Simulation summary

DFT-r2SCAN predicts that tetragonal Ra<sub>2</sub>LaTaO<sub>6</sub> in I4/m, No. 87 has a volume of 17 Å³ per atom.

vdW-DF-cx predicts that monoclinic SrSeCl in P2<sub>1</sub>/c, No. 14 has a formation energy of -2.0 eV per atom.